We ran PET-OMAD-S (machine-learned potential) on Ga$_{2}$AlN$_{3}$ (P3m1) and found that its volume is 11.1 Å³/atom.

We ran PBE+U on CrMn$_{3}$P$_{4}$O$_{16}$ (Pm) and found that its formation energy from the elements is -2.47 eV/atom.

We ran PBE on rock salt CaSe (Fm$\bar{3}$m) and found that its electron band mass is 0.40 m_e.

When Nb$_{2}$Ru$_{4}$CuAl$_{3}$ (Amm2) ((010)-plane biaxial strain: +1.6%) is calculated with PBEsol, the volume is 14.4 Å³/atom.

When RuRh (C2/m) ((100)-plane biaxial strain: +1.6%) is calculated with PBE, the volume is 14.2 Å³/atom.

We ran r2SCAN on TaNbN2 (Pmma) (+1% uniaxial strain along [010], other dimensions held) and found that its DOS near E$_{F}$ (about ±0.2 eV) is 0.165 states/eV per atom, its strain energy per atom is 2.029 meV/atom and its uniaxial normal stress (compression negative) is 6.277 GPa.

We ran HSE06@PBE on YSb$_{2}$BN$_{4}$ (Cm) (external pressure of 6 GPa) and found that its theoretical minimum vertical band gap is 1.145 eV.

When Ca$_{2}$FeH$_{6}$ (Fm$\bar{3}$m) is calculated with PBEsol, the minimum optical phonon frequency ω$_{min}$ at the Γ point (imaginary modes negative) is 214.5 cm-1.

We ran mBJ on HgZnSe2 (P3m1) and found that its electron band mass is 0.11 m_e.

We ran r2SCAN on PdNiGeSi (Pm) (+4.5% biaxial strain in the (001) plane) and found that its DOS near E$_{F}$ (about ±0.2 eV) is 0.279 states/eV per atom, its strain energy per atom is 35.65 meV/atom and its mean biaxial stress (tension positive) is 8.254 GPa.

When BiAsSe$_{2}$Te (R3m) is calculated with PET-MAD-S 1.6+D3(BJ) (machine-learned potential), the elastic stiffness constant C$_{44}$ is 22.40 GPa and the ν (Hill average) is 0.261.

We ran r2SCAN on ordered Ta$_{0.75}$Nb$_{0.25}$Co$_{2}$ (R3m) (ferromagnetically ordered) and found that its magnetic moment per atom is 1.04 μ_B/atom.